O vacancy with added 2 H near the interface of nitrided SiO2 on the polar faces of 4H-SiC, 0.9 Å into the amorphous SiO2 from interface 1, the Si face, (0001), of 4H-SiC against nitrided SiO2 / HSE06 (remark: one site in one model; not checked against measurements) / binding energy (positive if bound) relative to 2 separate atoms of interstitial H 3.5 Å into the amorphous SiO2 (Fermi level at the VBM of 4H-SiC) -2.46 eV / binding energy (positive if bound) relative to 2 separate atoms of interstitial H 3.5 Å into the amorphous SiO2 (Fermi level at mid-gap of 4H-SiC) -0.08 eV / binding energy (positive if bound) relative to 2 separate atoms of interstitial H 3.5 Å into the amorphous SiO2 (Fermi level at the CBM of 4H-SiC) 2.03 eV